Simulation summary

GaRb₂As₂ in P2₁/c by HSE06 hybrid DFT -> calculated VBM–CBM gap 1.63 eV
Al₄CuY₃ in Pmmn by r2SCAN meta-GGA -> calculated VBM–CBM gap 0.00 eV
SrEuO₂H₂Br₂ in Cm by HSE06 hybrid DFT -> calculated VBM–CBM gap 2.49 eV
C₄H₈Cl₄NOP in P2₁/c by r2SCAN+rVV10 -> calculated VBM–CBM gap 4.75 eV
AlHgTeBr in P3m1 by r2SCAN+rVV10 -> calculated VBM–CBM gap 2.50 eV
Zn₅CuPd₂ in I4/mmm by r2SCAN meta-GGA -> calculated VBM–CBM gap 0.00 eV
InScNa₂S₄ in P2/m by HSE06 hybrid DFT -> calculated VBM–CBM gap 2.33 eV
PbCd2F8 in I-42m by HSE06 hybrid DFT -> calculated VBM–CBM gap 3.53 eV
HfAu3Al in Pm-3m by r2SCAN meta-GGA -> calculated VBM–CBM gap 0.00 eV
Mo₂Te₃S in P3m1 by HSE06 hybrid DFT -> calculated VBM–CBM gap 0.58 eV
Zr₂PuLi₂Se₆ in C2/m by HSE06 hybrid DFT -> calculated VBM–CBM gap 0.00 eV
tetragonal tungsten(VI) oxide in P4/nmm by HSE06 hybrid DFT -> calculated VBM–CBM gap 1.74 eV; vs observed: WO3 (phase not stated): band gap = 2.7 eV (indirect, approximate)
CaSrGe in Pnma by HSE06 hybrid DFT -> calculated VBM–CBM gap 0.87 eV
ReTl₃ClF₆ in P4/mbm by HSE06 hybrid DFT -> calculated VBM–CBM gap 3.52 eV
FeLiP in P4/nmm by HSE06 hybrid DFT -> calculated VBM–CBM gap 0.32 eV
Ruddlesden–Popper TiSmNaO₄ in P4/nmm by HSE06 hybrid DFT (remark: 4f levels left out) -> calculated VBM–CBM gap 4.26 eV
IrCuAcO₅ in P1̄ by HSE06 hybrid DFT -> calculated VBM–CBM gap 1.49 eV
Rb2CeSc2S6 in C2/m by HSE06 hybrid DFT -> calculated VBM–CBM gap 2.44 eV
CuBa₂O₂F₂ in I4/mmm by HSE06 hybrid DFT -> calculated VBM–CBM gap 1.92 eV
C₇H₄CuNS₂ in I4̄ by HSE06 hybrid DFT -> calculated VBM–CBM gap 3.26 eV
C₄H₆N₆O₆ in P1̄ by HSE06 hybrid DFT -> calculated VBM–CBM gap 3.11 eV
TcCs₂P₂ in Ibam by r2SCAN+rVV10 -> calculated VBM–CBM gap 0.00 eV
zinc telluride in P3̄m1 by HSE06 hybrid DFT -> calculated VBM–CBM gap 1.75 eV; vs observed: ZnTe (cubic, F-43m): band gap = 2.26 eV (300 K)
RuTlF₅ in C2/c by HSE06 hybrid DFT -> calculated VBM–CBM gap 2.37 eV
Sr2PtP2 in C2/m by r2SCAN meta-GGA -> calculated VBM–CBM gap 0.00 eV
NbCu₂NdRa₂O₈ in P4/mmm by r2SCAN meta-GGA (remark: 4f levels left out) -> calculated VBM–CBM gap 0.44 eV
Ce₂KSe₄ in Imma by HSE06 hybrid DFT -> calculated VBM–CBM gap 1.66 eV
Ag₃BS₄ in Pmn2₁ by HSE06 hybrid DFT -> calculated VBM–CBM gap 0.00 eV
CsPbCrCl6 in P312 by HSE06 hybrid DFT -> calculated VBM–CBM gap 3.46 eV
Mn₂LuSi₂ in I4/mmm by r2SCAN meta-GGA -> calculated VBM–CBM gap 0.00 eV
GaCu₃Pd₄ in I4/mmm by r2SCAN meta-GGA -> calculated VBM–CBM gap 0.00 eV
KPrSiS4 in P21 by HSE06 hybrid DFT (remark: 4f levels left out) -> calculated VBM–CBM gap 3.55 eV